When the (110) surface plane of Ti4Rh5Al (P4/mmm) (6.2 Å thick) is calculated with BEEF-vdW, the calculated band gap E_g is 0.00 eV.
When a slab model of the (100) surface of BaAuNiSn2 (about 9 Å thick, orientation given in the ordered crystal's axes, with indium in place of the outermost tin) is calculated with HSE12s, the calculated band gap E_g is 0.00 eV.